| Crystal | Symmetry | Case | Theory | Remark | Result |
|---|---|---|---|---|---|
| monoclinic hafnium oxide | #14 | H-La pair (H(i)–La(Hf)), spin-polarized, total moment 1 μB at charge state -1 and 0 μB at charge state -2, not the lowest-energy structure but a metastable one at charge state -1 | DD-r2SCAN | one charge is never the lowest (negative U); such values missed their lab check | vertical emission energy if radiative (electron capture at charge -1) 1.46 eV; vertical photoionization energy (electron release from charge -2) 5.25 eV |
| β-silicon nitride | - | Y substitutional on Si (Y(Si)), μ_tot(q = +1) = 2 μB, μ_tot(q = 0) = 1 μB | DD-r2SCAN | it has rearranged away from the named sites; such values missed their lab check | vertical emission energy if radiative (electron capture at charge +1) 5.09 eV; vertical photoionization energy (electron release from charge 0) 6.91 eV; vertical photoionization energy (hole release from charge +1) 1.87 eV |
| diamond cubic Si | Fd-3m | Au on Si's site next to interstitial H, net spin 2 μB at charge 0 and 1 μB at charge -1 | r2SCAN | the spin is unsure; such energies were too low in their lab check | vertical emission energy if radiative (electron capture at charge 0) 0.20 eV; vertical photoionization energy (electron release from charge -1) 0.47 eV; vertical emission energy if radiative (hole capture at charge -1) 0.30 eV; vertical photoionization energy (hole release from charge 0) 0.57 eV |
| 4H-SiC | P63mc | Ag on Si's site, on the hexagonal site of Si, net spin 3 μB at charge 0 and 2 μB at charge -1 | HSE06 | the spin is unsure; such energies were too low in their lab check | vertical emission energy if radiative (electron capture at charge 0) 1.40 eV; vertical photoionization energy (electron release from charge -1) 1.93 eV; vertical emission energy if radiative (hole capture at charge -1) 1.21 eV; vertical photoionization energy (hole release from charge 0) 1.74 eV |